Computed values

At the BEEF-vdW on rescaled rev-vdW-DF2 geometries level, one Cu dopant at a first-layer Pd lattice site of the Pd(111) slab (remark: the same calculation in rev-vdW-DF2 missed its lab check on pure metals) shows a ΔE_sub (Cu from Cu(s), Pd to Pd(s)) of -0.21 eV and a segregation energy E_seg with respect to the same type of site at a depth of 4.5 Å (negative if this site is favoured) of 0.07 eV.
According to r2SCAN, a substitutional Mn impurity at the Ga site (Mn_Ga) in GaN (charge state -1, 5 unpaired electrons) has a Mn–N interatomic distance (4 closest N neighbours) of 2.06 Å and a Mn–N stretching force constant for the 4 nearest N neighbors of 6.3 eV/Å².
At the LAK on r2SCAN geometries level, an O atom (bonded to 1 In and 2 Ga; 2.61 Å from the defect) at interstitial H (charge +1; as a hydroxyl; nearest metals Ga at 2.4 Å, Ga at 2.4 Å, Ga at 2.7 Å, Ga at 2.8 Å and Ga at 3.0 Å) in In-Ga-O in the amorphous phase (In:Ga at. ratio 1:2) (remark: such values missed their lab check; a learned potential made the glass; includes a lasting rearrangement of the glass) shows a ¹⁷O NMR quadrupolar coupling parameter C_Q of 4.69 MHz.
At the r2SCAN ΔSCF on HSE06 geometries level, an N atom (bonded to 1 Si at 1.75 Å and 3 Ga at 1.93 to 2.02 Å; 0.8 Å into the GaN from the interface at the N face (000-1) of GaN) in a stack of Si₃N₄/GaN (polar faces) (remark: atoms' shifts narrowly missed their lab check; one small model of the interface) shows a N 1s core-level shift with respect to the mean binding energy in the GaN interior of 0.50 eV.
According to PBEsol ΔSCF on r2SCAN+rVV10 geometries, a Se atom (bonded to 2 H, and to Co of the surface) of intact adsorbed H2Se on CoSi₂(111) without adsorbates, its outer trilayer consisting of one Co plane between two Si planes (adsorbate coverage of 0.91 per nm²) (remark: not checked against measurements; at best metastable, as a reacted form is lower) has a Se 3d5/2 binding energy shift relative to Se bonded to 2 H in gas-phase H₂Se, with the work function of the adsorbate-free surface added of -1.17 eV.
According to r2SCAN+rVV10//rev-vdW-DF2, the overall reaction IrH(PF₃)₄(g) + (9/2)N₂O(g) → Ir(s) + 4POF₃(g) + (9/2)N₂(g) + (1/2)H₂O(g) (remark: this method missed its lab check, putting depositions too far uphill) has a ΔE_rxn (electronic) of -12.57 eV, a Gibbs free energy change at 200 °C for gaseous reactants and products each at 1 bar of -15.11 eV, a Gibbs free energy change at 300 °C for gaseous reactants and products each at 1 bar of -15.60 eV and a Gibbs free energy change at 400 °C for gaseous reactants and products each at 1 bar of -16.08 eV.
At the DD-r2SCAN level, a substitutional vanadium impurity at the Ga site in ZnGaInO₄ (No. 10) (ordered cation arrangement, net magnetization 1 μB (q = +1), 2 μB (q = 0)) (remark: such values missed their lab check) shows a ΔE_rel at q = +1, initial geometry q = 0 of 1.31 eV, a S (q = +1, from the q = 0 geometry) of 34, a ħω_eff, charge state q = +1, along the +1/0 configuration coordinate of 34 meV, a ΔE_rel at q = 0, initial geometry q = +1 of 1.36 eV, a S (q = 0, from the q = +1 geometry) of 38 and a ħω_eff, charge state q = 0, along the +1/0 configuration coordinate of 32 meV.
At the transition-state theory on rev-vdW-DF2//r2SCAN+rVV10 level, the reaction HfI4 → HfI3* + I* at a full inhibitor layer of bis(dimethylamino)dimethylsilane (bound by SiMe2(NMe2)2 → SiC4H12N* + C2H6N*; 1.3 per nm²) on bare W(110) surface (1.48 nm² periodic slab, gas held at 10 Pa) (remark: not checked against measurements; from a constrained structure, not a true saddle; the inhibitors move aside, over an unknown barrier; the rate leaves out the wait in a deeper state, so may be far too fast; the top may be a constrained point on the way into the layer; with estimated vibrations) shows a log10 of the site-normalized net reaction rate in s⁻¹ at 150 °C, with competing channels neglected of -11.3, a log10 of the site-normalized net reaction rate in s⁻¹ at 250 °C, with competing channels neglected of -9.3 and a log10 of the site-normalized net reaction rate in s⁻¹ at 350 °C, with competing channels neglected of -8.0.
At the PBEsol level, monoclinic (P21/c) ZrO2 (clamped to the polar phase's (111) plane at +3% biaxial strain, in its own lowest orientation) (remark: not checked against measurements) shows an energy difference from the polar Pca2_1 film, E − E_film(Pca2_1) of -54.2 meV per formula unit.
At the r2SCAN+rVV10 level, a vacuum-separated HfO₂ (101) slab containing 6 cation planes and constructed from the tetragonal structure (space group P42/nmc) (indexed on a 3.6 × 3.6 × 5.2 Å cell, 1×2 cell, bare, doped with 2 Al for Hf and 1 O vacancy per 89 Å² cell, dopants in the second cation layer) (remark: not checked against measurements; the doped film is only metastable) shows a mean CN_eff(Al) of 4.0, an avg. bond length (Al) of 1.809 Å, an average Bader charge on the aluminum atoms of 2.50 e, an Al–Al NN distance of 5.99 Å, a minimum distance between Al and the oxygen vacancy of 2.22 Å and an average change in bond vectors far from the dopants of 0.04 Å.
At the r2SCAN-D4//ωB97X-D3(BJ) level, the gas-phase protolysis SiH2Cl2 + H2O2 → SiH2ClOOH + HCl (remark: the same calculation in ωB97M-V missed its lab check on activation energies; part of the path wasn't followed, so the barrier may be higher) shows a ΔH‡(298 K) relative to separated reactants on the singlet surface of 49.6 kJ/mol.
According to r2SCAN+rVV10, polar orthorhombic (Pca21) ZrO₂ with Ce on 6.25% of the cation sites (one Zr₃₀Ce₂O₆₄ quasi-random supercell as a single-domain (111) film, equibiaxial strain of +1%, Voigt axes set with 1 on the long axis and 3 on the polarization vector counted from the fluorite structure) has a frozen-ion piezoelectric stress coefficient e33 of 0.65 C m⁻², an ionic contribution to the piezoelectric coefficient e33 of -2.27 C m⁻² and a clamped-ion elastic stiffness constant c33 of 408 GPa.
According to transition-state theory on optB88-vdW//r2SCAN+rVV10, the reaction BuSH → SBu* + H* (by S-H scission; BuSH = butanethiol) on amorphous TiO₂ with 4.1 OH/nm² (1.46 nm² periodic slab, gas held at 10 Pa) (remark: r2SCAN+rVV10 missed its lab check on sticking probabilities; one patch of a glass that a learned potential made; with estimated vibrations) has a log10 of the rate constant from the adsorbed state in s⁻¹ at 250 °C of 8.2.
According to HSE06, Ga_Sn point defect in suspended monolayer 1T-SnSe₂ (remark: such sites, shapes and spins missed their lab check) has a spin magnetic moment per supercell, charge state 0 of 1 μ_B, a shortest Ga–Se bond length, charge state 0 of 2.46 Å, a net Bader charge of Ga in the 0 charge state of 1.15 e, a spin magnetic moment per supercell, charge state -1 of 0.0 μ_B, a shortest Ga–Se bond length, charge state -1 of 2.64 Å and a net Bader charge of Ga in the -1 charge state of 1.20 e.
According to PBEsol, Be-doped rock-salt MgO (1 Be replacing Mg in 16 formula units) ((111) film at -2% biaxial strain, space group Cm, pseudocubic axes a ≤ b ≤ c) (remark: the same calculation in PBEsol on the r2SCAN+rVV10 structure missed its lab check) has an ε∞ along a of 3.17, a b-axis optical permittivity of 3.17 and an optical permittivity ε∞ along c of 3.17.
At the r2SCAN + T-matrix and Boltzmann transport level, Se on a lattice site (Se_Ge) in Ge (charge state +1, 1 unpaired electron, free-carrier scattering neglected, defect concentration 1 × 10²⁰ cm⁻³) (remark: this method missed its lab check on dopants that give free carriers; leaves out scattering by the defect's spin or reorientation; sensitive to a small gap between the defect's levels) shows a lattice thermal conductivity at room temperature with defect scattering from the mass difference only of 60.2 W m⁻¹ K⁻¹ and a phonon thermal conductivity at room temperature with defect-induced force-constant changes but no mass difference of 37.1 W m⁻¹ K⁻¹.